Computed values

indium gallium zinc oxide (ZnInGaO₄) in R3m, Pt at the Ga position (PtGa), ordered model, q = -1, Pt relaxed off-site, without phonon–carrier scattering, n_def = 1×10²⁰ cm⁻³, isotropic average by r2SCAN + T-matrix and Boltzmann transport (remark: this method missed its lab check on dopants that give free carriers; the defect's scattering is probably a little low; the real, disordered material conducts heat much less well; probably a little high, from the phonon mesh) => reduction of the lattice thermal conductivity at 300 K 30 %, added thermal resistivity at 300 K 18 m K/kW
zinc telluride (ZnTe), vacant Zn lattice site, -2 charge state, 1 × 10²⁰ defects per cm³, excluding phonon scattering by free carriers by HSE06 (partly with r2SCAN force constants) + T-matrix and Boltzmann transport (remark: the same calculation in r2SCAN missed its lab check on dopants that give free carriers; the defect's scattering is probably a little low; a lower structure may have been missed; this charge state may not be the stable one) => reduction of the lattice thermal conductivity at 300 K 50 %, added thermal resistivity at 300 K 56 m K/kW
monoclinic gallium oxide, W at the Ga position (WGa), octahedrally coordinated Ga site, +2 charge state, 1 unpaired electron, free-carrier scattering excluded, defect density 1×10²⁰ /cm³, average over crystal directions by HSE06 (partly with r2SCAN force constants) + T-matrix and Boltzmann transport (remark: the same calculation in r2SCAN missed its lab check on dopants that give free carriers; the defect's scattering is probably a little low; leaves out scattering by the defect's spin or reorientation; probably a little high, from the phonon mesh) => reduction of the lattice thermal conductivity at 300 K 20 %, added thermal resistivity at 300 K 16 m K/kW
corundum (alumina), interstitial F atom (Fᵢ), defect charge +1, conc. 1E20 cm-3, w/o free-carrier scattering, directional avg. by HSE06 (partly with r2SCAN force constants) + T-matrix and Boltzmann transport (remark: the same calculation in r2SCAN missed its lab check on dopants that give free carriers; the defect's scattering is probably a little low; may not be converged in the phonon mesh) => reduction of the lattice thermal conductivity at 300 K 25 %, added thermal resistivity at 300 K 8.7 m K/kW
aluminum antimonide (AlSb), Co at the Al position (CoAl), defect charge -1, spin moment 3 μ_B, concentration 1·10²⁰ cm⁻³, neglecting scattering by free electrons and holes by r2SCAN + T-matrix and Boltzmann transport (remark: this method missed its lab check on dopants that give free carriers; the defect's scattering is probably a little low; leaves out scattering by the defect's spin or reorientation) => reduction of the lattice thermal conductivity at 300 K 29 %, added thermal resistivity at 300 K 6.7 m K/kW
boron nitride (BN) in F4̄3m, Fe at the B position (FeB), defect charge -2, spin moment 3 μ_B, concentration 1·10²⁰ cm⁻³, neglecting scattering by free electrons and holes by PBEsol (partly with r2SCAN force constants) + T-matrix and Boltzmann transport (remark: the same calculation in r2SCAN missed its lab check on dopants that give free carriers; the defect's scattering is probably a little low; leaves out scattering by the defect's spin or reorientation; from a small supercell, whose images affect the defect strongly) => reduction of the lattice thermal conductivity at 300 K 62 %, added thermal resistivity at 300 K 1.9 m K/kW
indium nitride (InN), Y at the In position (YIn), uncharged defects at 1E20/cm3, mean over crystal directions by HSE06 (partly with r2SCAN force constants) + T-matrix and Boltzmann transport (remark: the same calculation in r2SCAN missed its lab check) => reduction of the lattice thermal conductivity at 300 K 27 %, added thermal resistivity at 300 K 2.8 m K/kW
wurtzite ZnO in P63mc, Sr on Zn's site, neutral, 1e20 defects/cm³, averaged over directions by HSE06 (partly with r2SCAN force constants) + T-matrix and Boltzmann transport (remark: the same calculation in r2SCAN missed its lab check) => reduction of the lattice thermal conductivity at 300 K 38 %, added thermal resistivity at 300 K 11 m K/kW
4H-silicon carbide, Re at the C position (ReC), 4H, C k site, charge state +1, 2 unpaired electrons, off-site Re, free-carrier scattering neglected, defect concentration 1×10²⁰ cm⁻³, directionally averaged by r2SCAN + T-matrix and Boltzmann transport (remark: this method missed its lab check on dopants that give free carriers; the defect's scattering is probably a little low; leaves out scattering by the defect's spin or reorientation) => reduction of the lattice thermal conductivity at 300 K 75 %, added thermal resistivity at 300 K 6.9 m K/kW
β-silicon nitride in P6₃/m, interstitial Zn atom (Znᵢ), uncharged defects at 1E20/cm3, mean over crystal directions by r2SCAN + T-matrix and Boltzmann transport (remark: this method missed its lab check; this method makes the pure crystal's conductivity far too high; a defect's relative effect may be much too large; rough, as an atom is too loosely held to be harmonic) => reduction of the lattice thermal conductivity at 300 K 43 %
zinc-blende aluminum phosphide in F4̄3m, interstitial Mg atom (Mgᵢ), +2 charge state, 1 × 10²⁰ defects per cm³, excluding phonon scattering by free carriers by HSE06 (partly with r2SCAN force constants) + T-matrix and Boltzmann transport (remark: the same calculation in r2SCAN missed its lab check on dopants that give free carriers; the defect's scattering is probably a little low) => reduction of the lattice thermal conductivity at 300 K 40 %, added thermal resistivity at 300 K 6.3 m K/kW
magnesium oxide (MgO), As at the Mg position (AsMg), neutral charge state, 1 unpaired electron, defect concentration 1 × 10²⁰ cm⁻³ by PBEsol (partly with r2SCAN force constants) + T-matrix and Boltzmann transport (remark: the same calculation in r2SCAN missed its lab check; leaves out scattering by the defect's spin or reorientation) => reduction of the lattice thermal conductivity at 300 K 34 %, added thermal resistivity at 300 K 9.3 m K/kW